| formula | symmetry | observed | method | density [g/cc] | mean nearest-neighbour (NN) spacing [angstrom] | cell length a [angstrom] | c [angstrom] | shortest interatomic distance involving Ni [angstrom] |
|---|---|---|---|---|---|---|---|---|
| NiSi | P63/mmc | NiSi (orthorhombic, Pnma): density = 5.92 g/cm³ (theoretical density) | DFT (PBE) | 5.602 | 2.358 | 3.514 | 4.811 | 2.358 |